DFT results

non-crystalline In–Ga–Zn oxide with [In]:[Ga]:[Zn] = 1:4:1, Ga atom (bonded to 5 O; 3.60 Å from the defect) at an O vacancy (charge +2; the missing O was bonded to 1 In and 3 Ga; nearest metals Ga at 2.1 Å, Ga at 2.2 Å, Ga at 2.3 Å, In at 2.5 Å and Ga at 3.1 Å) | LAK on r²SCAN geometries (remark: such values missed their lab check; a learned potential made the glass; includes a lasting rearrangement of the glass) | ⁷¹Ga quadrupolar coupling constant C_Q 19.0 MHz
amorphous GaZnO_x (Ga/Zn = 2/1), Ga atom (bonded to 4 O at 1.85 to 1.89 Å), quenched structure 6, no defects | DFT-r2SCAN (remark: such values missed their lab check; a learned potential made the glass) | ⁷¹Ga quadrupolar coupling constant C_Q 12.7 MHz | asymmetry parameter of the nuclear quadrupole interaction 0.51
amorphous GaZnO_x (Ga/Zn = 5/1), Ga atom (bonded to 4 O; 3.86 Å from the defect) at interstitial H (charge -1; as H on metal; nearest metals Ga at 1.6 Å, Zn at 2.0 Å, Ga at 3.1 Å, Zn at 3.1 Å and Zn at 3.2 Å) | HSE06 on r²SCAN geometries (remark: such values missed their lab check; a learned potential made the glass; usually not the lowest form at this charge; includes a lasting rearrangement of the glass) | ⁷¹Ga quadrupolar coupling constant C_Q 23.7 MHz
amorphous InGaO_x (In/Ga = 1/5), Ga atom (bonded to 4 O at 1.81 to 1.86 Å) (the lower in coupling of 2 such), quenched structure 8, no defects | HSE06 on r²SCAN geometries (remark: such values missed their lab check; a learned potential made the glass) | ⁷¹Ga quadrupolar coupling constant C_Q 16.9 MHz
amorphous GaZnO_x (Ga/Zn = 1/1), Ga atom (bonded to 4 O; 3.66 Å from the defect) at an O vacancy holding one H (charge -1; as H on metal; the missing O was bonded to 2 Ga and 1 Zn; nearest metals Ga at 1.2 Å, Ga at 1.8 Å, Zn at 2.1 Å, Ga at 3.4 Å and Ga at 3.7 Å) | HSE06 on r²SCAN geometries (remark: such values missed their lab check; a learned potential made the glass; metals trap two of the electrons) | ⁷¹Ga quadrupolar coupling constant C_Q -21.2 MHz
amorphous In-Ga oxide (In:Ga = 1:2), Ga atom (bonded to 5 O; 1.99 Å from the defect) at an O vacancy with one H 3.4 Å away (charge +1; as H on metal; the missing O was bonded to 1 In and 3 Ga; the metals nearest to the vacant site are Ga at 1.8 Å, Ga at 2.0 Å, Ga at 2.2 Å, In at 2.7 Å and Ga at 3.3 Å) | HSE06 on r²SCAN geometries (remark: such values missed their lab check; a learned potential made the glass; the sign means little, as η is near 1) | ⁷¹Ga quadrupolar coupling constant C_Q -26.1 MHz
amorphous In-Ga-Zn oxide (In:Ga:Zn = 2:3:1), Ga atom (bonded to 4 O; 2.82 Å from the defect) at interstitial H (charge +1; as a hydroxyl; nearest metals Ga at 2.5 Å, In at 2.6 Å, Zn at 2.7 Å, In at 2.8 Å and Ga at 2.8 Å) | LAK on r²SCAN geometries (remark: such values missed their lab check; a learned potential made the glass; the sign means little, as η is near 1) | ⁷¹Ga quadrupolar coupling constant C_Q -21.5 MHz
Ga$_{2}$O$_{3}$ (amorphous), Ga atom (bonded to 5 O at 1.90 to 2.02 Å), quenched structure 6, no defects | DFT-r2SCAN (remark: such values missed their lab check; a learned potential made the glass; the sign means little, as η is near 1) | ⁷¹Ga quadrupolar coupling constant C_Q -18.5 MHz | asymmetry parameter of the nuclear quadrupole interaction 0.96
amorphous In-Ga oxide (In:Ga = 1:1), Ga atom (bonded to 4 O; 3.88 Å from the defect) at an O vacancy (charge +2; the missing O was bonded to 2 In and 1 Ga; nearest metals In at 2.3 Å, In at 2.4 Å, Ga at 3.3 Å, In at 3.4 Å and In at 3.6 Å) | HSE06 on r²SCAN geometries (remark: such values missed their lab check; a learned potential made the glass) | ⁷¹Ga quadrupolar coupling constant C_Q -17.9 MHz
amorphous In-Ga oxide (In:Ga = 2:1), Ga atom (bonded to 4 O; 3.67 Å from the defect) at an O vacancy (charge 0; the missing O was bonded to 4 In; nearest metals In at 1.8 Å, In at 2.1 Å, In at 2.3 Å, In at 2.7 Å and Ga at 3.7 Å) | LAK on r²SCAN geometries (remark: such values missed their lab check; a learned potential made the glass) | ⁷¹Ga quadrupolar coupling constant C_Q 21.0 MHz